As1 Be1 Ge1 P1(0 1 1) surface in I2₁2₁2₁, top layer a half-occupied layer of As, then Ge, from the bulk band edges by hybrid DFT (HSE06) -> electron affinity 3.7 eV